Calculated properties

IrSi (iridium monosilicide) (space group P2_13); DFT-r2SCAN; magnetic moment 0.00 μB/atom